compound  space group  system  functional  a-axis length [angstrom]  lattice constant c [angstrom]  ρ [g/cm³]  average nearest-neighbour interatomic distance [angstrom]  min. C–1NN distance [angstrom]  maximum first-shell C–neighbour separation r_max [angstrom]
TiMoC2  R-3m  +2.4% uniaxial strain along [0001]  r2SCAN meta-GGA  3.039  15.51  6.738  2.174  2.169  2.190